Simulation summary

the gas-phase reaction Hf(N(CH3)2)3Cp + cyclo[OSiH2OSiH2] → Hf(OSiH2OSiH2N(CH3)2)(N(CH3)2)2Cp (second reactant: a molecular model of a siloxane ring of two Si; surface modeled: silica) was studied in ωB97M-V//ωB97X-D3(BJ) (remark: not checked against measurements), where its reaction enthalpy at 298 K equals -198.5 kJ/mol, its Gibbs energy of reaction at 100 °C and 1 bar equals -135.2 kJ/mol, its Gibbs energy of reaction at 200 °C and 1 bar equals -116.7 kJ/mol, its Gibbs energy of reaction at 300 °C and 1 bar equals -98.1 kJ/mol and its Gibbs energy of reaction at 400 °C and 1 bar equals -79.4 kJ/mol.
Within a collision-limit estimate on r2SCAN-D4//PBE0-D3(BJ), the gas-phase reaction Fe(dmae)2 → Fe(dmae) + dmae (dmae: 2-dimethylaminoethoxo) (remark: not checked against measurements; the functionals disagree widely; a ground state's spin is unsure) is found to have a log10 of an upper bound on the high-pressure rate constant in s⁻¹ (200 °C) of -25.5, a log10 of an upper bound on the high-pressure rate constant in s⁻¹ (300 °C) of -17.4 and a log10 of an upper bound on the high-pressure rate constant in s⁻¹ (400 °C) of -11.6.
The silicon–vacancy complex (Si_Ga–V_Zn) in indium gallium zinc oxide (space group P2/m) (Ga and Zn ordered in rows, charge -1, atom: O with 1 Si at 1.65 Å and 2 Zn at 2.00 to 2.04 Å, 1.6 Å from the defect) was studied in HSE06 ΔSCF on r2SCAN geometries (remark: such values missed their lab check), where its core-level O 1s binding-energy shift (relative to the same site in the perfect crystal) equals 0.33 eV and its core-level O 1s binding-energy shift (relative to the mean over O's sites in the perfect crystal) equals 0.39 eV.
Within rev-vdW-DF2, Ta(CH3O)2N adsorbed on N-terminated ε-TaN(10-11) is found to have a shortest bond from adsorbate Ta to surface N of 2.24 Å, a shortest bond from adsorbate Ta to surface Ta of 2.74 Å, a shortest bond from adsorbate O to surface Ta of 2.12 Å, a shortest bond from adsorbate N to surface Ta of 2.04 Å, a longest Ta-O bond length within the adsorbate of 2.09 Å and a longest C-O bond length within the adsorbate of 1.44 Å.
A nickel atom occupying a silicon lattice site in zincblende GeSi (ordered-alloy cell, N↑ − N↓ equivalent to 1 μB with defect charge +1 and 2 μB with defect charge 0) was studied in r²SCAN (remark: the same atoms are lower as another defect; the spin is unsure; the carrier changes its orbital on the way; such barriers missed their lab check, and real ones can be far lower), where its Marcus capture barrier (hole capture at charge 0) equals 0.00 eV.
Within r2SCAN ΔSCF on r2SCAN+rVV10 geometries, a surface Ru atom (bonded to 9 Ru, and to Cl of the adsorbate; 1.2 Å below the adsorbate-free surface's top heavy atom; one of 3 alike) beside reacted GeCl4 (split into Cl2Ge (on O and Ru) and 2 × Cl (on Ru)) on (0001) face of ruthenium with 25% of its hcp hollows filled by oxygen in a 2×2 superstructure (θ = 0.99 nm⁻²) (remark: its lab check passed, but had no case like this; other products may be lower) is found to have a core-level Ru 3d5/2 binding energy (from the Fermi level, calibrated to one measured line) of 279.68 eV, a core-level Ru 3d5/2 binding-energy shift (relative to the substrate's own line) of -0.32 eV, an initial-state part of the Ru 3d5/2 shift (relative to the substrate's own line) of -0.23 eV and a final-state (screening) part of the Ru 3d5/2 shift (relative to the substrate's own line) of -0.09 eV.
A C atom (bonded to H and 2 C) of gaseous hexafluoroacetylacetone (enol) (Hhfac) (free molecule) was studied in r2SCAN on r2SCAN+rVV10 geometries, where its Bader charge of C (ground state) equals 0.09 e and its Bader charge of C (with the core hole, counting its charge) equals -1.26 e.
Within ωB97M-V//ωB97X-D3(BJ), gaseous MgBr2 (name: magnesium dibromide) is found to have a vertical ionization energy of 10.73 eV.
4H-SiC (P63mc) with P on 2.08% of the Si sites (1.0×10²¹ cm⁻³) (periodic array of neutral dopants, site beside 4 C (quasi-cubic), at the undoped r2SCAN lattice, site symmetry 3m, no spin-orbit coupling) was studied in HSE06 on r2SCAN geometries (remark: this method missed its lab check; another form is close in energy, and other methods may prefer it), where its optical effective mass (undoped host with as many electrons in rigid bands) equals 0.421 m_e and its unscreened plasma energy (undoped host with as many electrons in rigid bands) equals 1.82 eV.
An O atom (bonded to 2 In and 1 Ga; 3.33 Å from the defect) at an O vacancy (charge +2; the missing O was bonded to 1 In and 2 Ga; nearest metals Ga at 2.6 Å, In at 2.7 Å, Ga at 3.1 Å, Ga at 3.3 Å and Zn at 3.4 Å) in amorphous oxide with a metal composition of In:Ga:Zn = 1:4:1 was studied in HSE06 on r2SCAN geometries (remark: such values missed their lab check; a learned potential made the glass; includes a lasting rearrangement of the glass), where its quadrupole coupling C_Q of ¹⁷O equals 6.15 MHz.
RhSn4 (space group I4_1/acd) (r2SCAN-optimized geometry) was studied in HSE06 + Boltzmann transport with a constant mean free path (remark: the same calculation in r2SCAN missed its lab check), where its apparent carrier density from the size of the mean Hall coefficient at 295 K equals 9.15 ×10²² cm⁻³ and its Hall mobility at 295 K per nm of mean free path equals 0.300 cm²/(V s).
Zinc on a lattice site in c-elemental silicon (N↑ − N↓ equivalent to 2 μB at q = 0 and 1 μB at q = -1) was studied in HISS (remark: the spin is unsure; such barriers missed their lab check, and real ones can be far lower), where its Marcus capture barrier (electron capture at charge 0) equals 0.94 eV and its Marcus capture barrier (hole capture at charge -1) equals 0.09 eV.
A chlorine atom occupying an aluminum lattice site in Al3Li (space group Pm-3m) was studied in r²SCAN (remark: not checked against measurements; may not be converged with the cell's size), where its formation energy relative to that of Cl's most stable site (extreme Al-rich limit, where a native defect costs no energy) equals 0.00 eV, its formation energy relative to that of Cl's most stable site (extreme Li-rich limit, where a native defect costs no energy) equals 0.00 eV and its formation energy relative to that of Cl's most stable site (chemical potentials midway between their two extremes) equals 0.00 eV.
the gas-phase ligand exchange TiBr4 + Si2H6 → TiHBr3 + SiH3SiH2Br was studied in CCSD(T)//ωB97X-D3(BJ) (remark: not checked against measurements; its basis overbinds saddles with such heavy atoms, so the barrier is probably too low), where its activation enthalpy at 298 K (from separated reactants, singlet path) equals 114.9 kJ/mol.
The reaction O-H* + Ta(NMe2)5 → O-Ta(NMe2)4* + HNMe2 (Ta(NMe2)5 = pentakis(dimethylamido)tantalum) at a full inhibitor layer of bis(dimethylamino)dimethylsilane (bound by SiMe2(NMe2)2 + H* → SiC4H12N* + C2H7N; 2.1 per nm²) on amorphous SiO2 with 4.1 OH per nm² (1.45 nm² cell) was studied in rev-vdW-DF2//r2SCAN+rVV10 (remark: not checked against measurements; one patch of a glass that a learned potential made; the slab has a lower form), where its reaction energy (from the separated reactants to the adsorbed products) equals 0.52 eV and its reaction energy (from the separated reactants to the separated products) equals 0.99 eV.
Within r²SCAN, interstitial Y in amorphous Ta4N5 (atom relaxed after insertion at the largest voids, unweighted mean over sites) (remark: a learned potential made the glass) is found to have a Bader charge of Y (at the easiest hop's saddle) of 1.93 e, a Bader volume of Y (at the easiest hop's saddle) of 13.3 Å³, a magnetic moment of Y (at the easiest hop's saddle) of 0.0 μB and a distance from Y to its nearest atom (at the easiest hop's saddle) of 2.20 Å.
A freestanding [100]-oriented nanowire, 0.63 nm in diameter, of zirconium(III) nitride (space group Fm-3m) (longitudinal transport at 300 K, one 12-atom Zr6N6 unit per period) was studied in r²SCAN (remark: not checked against measurements), where its ballistic conductance equals 4.00 G₀, its ballistic conductance per cross-sectional area equals 0.983 ×10¹⁵ S/m², its ratio to the bulk's ballistic conductance per area equals 0.937 and its ratio to the bulk's conductivity (at the same constant relaxation time) equals 0.735.
Within LAK ΔSCF on r2SCAN geometries, an O atom (neighbours Ga at 1.84 Å (which has 4 O), In at 2.13 Å (5 O), In at 2.28 Å (5 O), In at 2.29 Å (6 O); 2.7 Å from the defect) at an O vacancy holding one H (charge +1; as H on metal; the missing O was bonded to 2 In and 1 Ga; nearest metals In at 2.0 Å, In at 2.1 Å, Ga at 2.8 Å, In at 3.1 Å and Ga at 3.2 Å) in a-InGaO (In:Ga = 2:1) (remark: not checked against measurements; a learned potential made the glass; includes a lasting rearrangement of the glass; without the cell's charged background, about 0.2 eV higher per unit of positive charge) is found to have a core-level O 1s binding-energy shift (relative to its element's mean in the defect-free film) of 0.48 eV.
the reaction SiH4* + F* → SiH3* + HF* on Si-terminated Mo3Si(110) was studied in RPBE//rev-vdW-DF2 (remark: not checked against measurements), where its reaction energy (each species adsorbed separately) equals 1.16 eV.
the reaction SiI3N(CH3)2* → N(CH3)2* + SiI3* on Si-terminated ZrSi2(021) (axes c < a < b) was studied in r2SCAN+rVV10//rev-vdW-DF2 (remark: the same calculation in rev-vdW-DF2 missed its lab check; the path may rise further; only an estimate, as no saddle converged), where its activation barrier from the adsorbed reactant equals 0.07 eV and its energy of the transition state relative to the gas-phase reactant equals -0.91 eV.
the gas-phase dissociative ionization e⁻ + InMe2(SH) → InMe2 + SH⁺ + 2 e⁻ was studied in B2GP-PLYP-D3(BJ)//ωB97X-D3(BJ) (remark: not checked against measurements), where its thermochemical threshold energy at 0 K equals 13.68 eV.
The initial uptake of (1,3-cyclohexadiene)(p-cymene)ruthenium after the inhibitor acetylacetone (enol) (100 Pa; a layer with a one-molecule gap in each cell wherever it stays) on bare Ru(0001) surface relative to amorphous SiO2 with 4.1 OH nm⁻² (precursor partial pressure 10 Pa) was studied in transition-state theory on optB88-vdW//r2SCAN+rVV10 (no better than guessing on published processes) (remark: r2SCAN+rVV10 missed its lab check on sticking probabilities; first steps on ideal surfaces, not a film's selectivity; one patch of a glass that a learned potential made; the limits are for a further step that takes 1 s or no time; the slab has a lower form; this approach missed its lab check on selectivity; uptake on Ru(0001) is rough; uptake on SiO2 may be too low), where its lower limit of log10 of the uptake rate on Ru(0001) over that on SiO2 (150 °C) equals -3.9, its lower limit of log10 of the uptake rate on Ru(0001) over that on SiO2 (250 °C) equals -4.4, its lower limit of log10 of the uptake rate on Ru(0001) over that on SiO2 (350 °C) equals -4.4, its upper limit of log10 of the uptake rate on Ru(0001) over that on SiO2 (150 °C) equals 0.2, its upper limit of log10 of the uptake rate on Ru(0001) over that on SiO2 (250 °C) equals 2.7 and its upper limit of log10 of the uptake rate on Ru(0001) over that on SiO2 (350 °C) equals 3.9.
A silicon atom occupying a nitrogen lattice site in w-aluminium nitride (N↑ − N↓ equivalent to 2 μB at q = +3 and 3 μB at q = +2) was studied in DD-r2SCAN (remark: one charge is never the lowest (negative U); the spin is unsure), where its transition level above valence band (+3/+2) equals 1.87 eV and its transition level below conduction band (+3/+2) equals 4.77 eV.
Within rev-vdW-DF2, adsorbed SiH on Si-terminated NbSi2(10-12) is found to have a shortest bond from adsorbate Si to surface Si of 2.42 Å, a shortest bond from adsorbate Si to surface Nb of 2.69 Å and a Si-H bond length within the adsorbate of 1.50 Å.